DFT results

Calculations on a surface Rh atom (bonded to 9 Rh, and to Zn of the adsorbate; level with the adsorbate-free surface's top heavy atom; one of 3 alike) beside reacted ZnMe2 (split into CH3Zn (on Rh) and CH3 (on Rh)) on clean Rh(111) surface (surface coverage 1.01 nm⁻²) with RPBE ΔSCF on r²SCAN+rVV10 geometries (remark: its lab check passed, but had no case like this; other products may be lower) yield a core-level Rh 3d5/2 binding energy (from the Fermi level, calibrated to one measured line) of 306.80 eV and a core-level Rh 3d5/2 binding-energy shift (relative to the substrate's own line) of -0.42 eV.